Li2CoCl4 [Cmmm, No. 65], double counting: following, kelvin: 600 / PBEsol+DMFT at 600 K / share of the density of states projected onto magnetic ions at the poorer edge of that gap 53 %
NiPS3 [C2/m, No. 12] / PBEsol+DMFT at 600 K / share of the density of states projected onto magnetic ions at the poorer edge of that gap 33 %
CrCl2 [Pnnm], double counting: following, kelvin: 600 / PBEsol+DMFT at 600 K / share of the density of states projected onto magnetic ions at the poorer edge of that gap 77 %
BaMn2P2 [I4/mmm, No. 139], double counting: following, kelvin: 600 / PBEsol+DMFT at 600 K / share of the density of states projected onto magnetic ions at the poorer edge of that gap 0.0 %
MnV2O4 [I41/a, No. 88], double counting: following, kelvin: 600 / PBEsol+DMFT at 600 K / share of the density of states projected onto magnetic ions at the poorer edge of that gap 85 %
Ni4TiGeO8 [F-43m] / PBEsol+DMFT at 600 K / share of the density of states projected onto magnetic ions at the poorer edge of that gap 18 %
FeO2 [Pa-3, No. 205], double counting: following, kelvin: 600 / PBEsol+DMFT at 600 K / share of the density of states projected onto magnetic ions at the poorer edge of that gap 0.0 %
FeRhSbO6 [P42nm, No. 102], double counting: following, kelvin: 600 / PBEsol+DMFT at 600 K / share of the density of states projected onto magnetic ions at the poorer edge of that gap 0.0 %
CuAc2O4 [I4/mmm], double counting: following, kelvin: 600 / PBEsol+DMFT at 600 K / share of the density of states projected onto magnetic ions at the poorer edge of that gap 61 %
KAgCoTe2 [Cccm], double counting: following, kelvin: 600 / PBEsol+DMFT at 600 K / share of the density of states projected onto magnetic ions at the poorer edge of that gap 49 %
NiMo2O6 [Pbcn], double counting: following, kelvin: 600 / PBEsol+DMFT at 600 K / share of the density of states projected onto magnetic ions at the poorer edge of that gap 74 %
TiMoBr2Cl4 [C2/m, No. 12] / PBEsol+DMFT at 600 K / share of the density of states projected onto magnetic ions at the poorer edge of that gap 39 %
FeTaV2O8 [Cmmm, No. 65], double counting: following, kelvin: 600 / PBEsol+DMFT at 600 K / share of the density of states projected onto magnetic ions at the poorer edge of that gap 0.0 %
MnV2O5 [Cmcm], double counting: following, kelvin: 600 / PBEsol+DMFT at 600 K / share of the density of states projected onto magnetic ions at the poorer edge of that gap 86 %
CsFeTaTe4 [I-4, No. 82], double counting: following, kelvin: 600 / PBEsol+DMFT at 600 K / share of the density of states projected onto magnetic ions at the poorer edge of that gap 39 %
RbVCl3 [P63/mmc, No. 194], double counting: following, kelvin: 600 / PBEsol+DMFT at 600 K / share of the density of states projected onto magnetic ions at the poorer edge of that gap 87 %
Cs2CdFeO4 [I-4, No. 82], double counting: following, kelvin: 600 / PBEsol+DMFT at 600 K / share of the density of states projected onto magnetic ions at the poorer edge of that gap 41 %
Na2MnO4 [Fd-3m, No. 227], double counting: following, kelvin: 600 / PBEsol+DMFT at 600 K / share of the density of states projected onto magnetic ions at the poorer edge of that gap 0.0 %
Y2TcS4 [Cmc21, No. 36], double counting: following, kelvin: 600 / PBEsol+DMFT at 600 K / share of the density of states projected onto magnetic ions at the poorer edge of that gap 0.0 %
NaMnP [P4/nmm, No. 129], double counting: following, kelvin: 600 / PBEsol+DMFT at 600 K / share of the density of states projected onto magnetic ions at the poorer edge of that gap 32 %
Pb2CoWO6 [C2/m] / PBEsol+DMFT at 600 K / share of the density of states projected onto magnetic ions at the poorer edge of that gap 5 %
CsPdF4 [P4/mbm, No. 127], double counting: following, kelvin: 600 / PBEsol+DMFT at 600 K / share of the density of states projected onto magnetic ions at the poorer edge of that gap 78 %
K2FeO3 [Cmcm, No. 63], double counting: following, kelvin: 600 / PBEsol+DMFT at 600 K / share of the density of states projected onto magnetic ions at the poorer edge of that gap 42 %
MnNbI6 [P-31m, No. 162], double counting: following, kelvin: 600 / PBEsol+DMFT at 600 K / share of the density of states projected onto magnetic ions at the poorer edge of that gap 0.0 %
Sr2CrRuO6 [R-3, No. 148], double counting: following, kelvin: 600 / PBEsol+DMFT at 600 K / share of the density of states projected onto magnetic ions at the poorer edge of that gap 39 %